Simulation summary

DD-PBE0 gives H at an interstitial site in amorphous In-Sn-Zn oxide (In:Sn:Zn = 4:1:1 at. ratio) (remark: a learned potential made the glass; the activation energy is too high, to judge by measurements on In-Ga-Zn oxides) a σ$_{Em}$,LR over samples, from the deepest site, q = +1 of 0.15 eV.